Ta3S2 in I4/mmm / rVV10 / energy of formation -0.66 eV per atom